Computed values

## Sr3SSe2 (P-3m1, No. 164), at 2 GPa
r2SCAN+D3(BJ) results
mean atomic volume: 28 Å³ per atom